Compound, Space group, Case, Functional, Remark, Result
added oxygen atom in amorphous TaB₂, -, "single cell, highest saddle of the easiest percolating path, neighbours Ta 1.86, Ta 1.95, B 2.19 Å, no ZPE", RPBE on rescaled r2SCAN geometries, not checked against measurements; one hop may have a higher saddle; for H in metallic glasses such barriers are mostly above the measured ones; a learned potential made the glass, permeability activation energy EΦ per atom referenced to ³O₂(g) 1.50 eV; energy barrier to diffusion E_diff 3.60 eV
rutile SnO2, P42/mnm, "N on O's site next to N on O's site, charge +2, C1 symmetry, local vibrational mode: the only one, mainly a stretch of N-N", PBEsol at r2SCAN's lattice, "its lab check passed, but had no case like this", vibrational frequency in the harmonic approximation 1343 cm^-1
bilayer of GaSe-type Ga2SSe (Se-Ga-Ga-S from the bottom) on SnS2 in AbC CbbC stacking, -, "site order bottom to top, uppercase = anion, coherently strained layers", optB86b-vdW, not checked against measurements; sensitive to the choice of valence shells, energy relative to AbC AccA stacking 74.89 meV per unit cell; perpendicular distance between facing atomic planes of neighbouring layers 3.751 Å
GaF₃(011̄2) with a single GaF₃ unit added, -, "reaction Ga* + 3 F* + 3 HBr(g) → GaBr3(g) + 3 HF(g) at the added Ga atom (originally bonded to 6 F), cell area 2.01 nm²", ωB97M-V//r2SCAN+rVV10, r2SCAN+rVV10 missed its lab check on which materials etch, overall reaction energy per removed atom 1.21 eV
W₂C (tungsten semicarbide), P3̄1m, "Os diffusion by exchange with a vacancy, on the W sublattice, in a pair with one W vacancy", RPBE on r2SCAN geometries, not checked against measurements, "Eb(solute–vacancy), with Eb > 0 for attraction 0.39 eV"
antiparallel bilayer of H-WTe2 in AbA CbC stacking, -, "stacking written from the bottom layer up, anion sites capitalized", optB86b-vdW, not checked against measurements, rigid-layer shear mode frequency 7.9 cm^-1; wavenumber of the rigid-layer breathing mode 19.7 cm^-1
gaseous BMe2(dmae), -, name: (2-dimethylaminoethoxy)dimethylborane, ωB97X-D3(BJ), -, length of the shortest bond between central B and ligand C 1.608 Å; longest B–C distance from the central atom to a ligand 1.623 Å; interatomic distance d(B-O) 1.467 Å; interatomic distance d(B-N) 1.730 Å; C–B–C angle 114 deg; C-B-N bond angle (min.) 108 deg
alpha-quartz silicon dioxide, P3₂21, "Ga–S complex (GaSi–SO), charge +2, spin 1/2, about C1 symmetry, nucleus: O with 2 Si at 1.62 Å, 2.86 Å from the atom with the most spin", r2SCAN on HSE06 geometries, in a test radical the isotropic part was over 25% off the all-electron value, "isotropic hyperfine parameter a for ¹⁷O -16.3 MHz; axial component of the ¹⁷O hyperfine tensor, (A∥ − A_iso)/2 -5.05 MHz"
amorphous In-Ga mixed oxide with a molar In-to-Ga ratio of 1:5, -, "Ga atom (bonded to 5 O at 1.88 to 2.02 Å) (the higher in coupling of 2 such), no defects, quench #8", LAK on r2SCAN geometries, such values missed their lab check; a learned potential made the glass, nuclear quadrupole coupling constant C_Q of ⁷¹Ga 16.4 MHz
HfZrO4, Pc, "W on Hf's site next to Y on Hf's site, polar orthorhombic phase, Hf and Zr in alternate (001) planes, charge -1, spin 1, about C1 symmetry, nucleus: Zr with 7 O at 2.04 to 2.31 Å, 3.43 Å from the atom with the most spin", DD-PBE0 on HSE06 geometries, -, site spin magnetisation (Voronoi-cell integration) 0.007 electrons
α-Al2O3, R-3c, "Ca on Al's site next to Zr on Al's site, charge +2, spin 1, about C1 symmetry, nucleus: Al with 6 O at 1.80 to 2.03 Å, 1.97 Å from the atom with the most spin, mean of 2 alike", DD-PBE0 on HSE06 geometries, -, ²⁷Al CQ 4.99 MHz; site spin magnetisation (Voronoi-cell integration) -0.008 electrons
monoclinic hafnium dioxide, -, "Al–vacancy complex (AlHf–VO), O sublattice position coordinated by 3 Hf atoms, mean separation 2.08 Å, total spin magnetization 0 μB (charge state +1), 1 μB (charge state 0)", DD-r2SCAN, such values missed their lab check, emission FWHM at 0 K for electron capture in charge state +1 0.50 eV